Computed values

CrTaO2S2 (space group Cmmm) | MACE-MPA-0 (machine-learned potential) | average volume per atom: 15.4 Å3/atom
MgSnO2 (space group P4mm, No. 99) | rev-vdW-DF2 | formation energy from the elements: -1.93 eV/atom